First-principles data

LDA predicts that SnSi5 (P21/m, no. 11) (-1% biaxial strain in the (001) plane) has a volume of 21.6 Å³/atom.
r2SCAN gives ZrTaNb2N4 (Pmm2, no. 25) (-3% biaxial strain in the (001) plane) a volume of 10.5 Å³/atom.
PET-OMat-S (machine-learned potential) predicts that InGaAlN3 (P3m1) has a volume of 12.8 Å³/atom.
LDA predicts that Ge2BiSbTe5 (R3m, no. 160) has a volume of 29.8 Å³/atom.
PBEsol gives NbMo2Al6 (C222, no. 21) a volume of 15.6 Å³/atom.
PET-OMAD-S (machine-learned potential) gives NbTi3C4 (Pmmm, no. 47) (+1.2% biaxial strain in the (001) plane) a volume of 10.3 Å³/atom.
PET-OMAD-S (machine-learned potential) predicts that Mg2Hg3Zn3S8 (P3m1) has a volume of 22.2 Å³/atom.
PBEsol gives ordered Hf2TiSi0.5Ge0.5O8 (P-4m2, no. 115) a volume of 11.5 Å³/atom.